Computed values

Formula & System & Theory & Cell volume per cation at the saddle point [Å3] & Theoretical bandgap energy (at the transition state) [eV] \\
\hline
polar Pca2₁ phase of Hf$_{0.5}$Zr$_{0.5}$O$_{2}$ with 6.25 cat.% Y and 6.25 cat.% Ta & (001)-oriented film at 0% epitaxial strain, biaxial, one Hf$_{14}$Zr$_{14}$Y$_{2}$Ta$_{2}$O$_{64}$ special quasirandom structure, uniform switching through the Pbcm phase, oxygen ions passing through the cation planes & r2SCAN+rVV10 & 32.89 & 4.22 \\
polar Pca2₁ phase of Hf$_{0.5}$Zr$_{0.5}$O$_{2}$ with 3.12 cat.% Y and H on 1.56% of anion sites & zero pressure, single Zr$_{16}$Hf$_{15}$YO$_{63}$H SQS realization, lowest switching path found with all atoms free to move independently, 32 f.u. & r2SCAN+rVV10 & 33.66 & 4.75 \\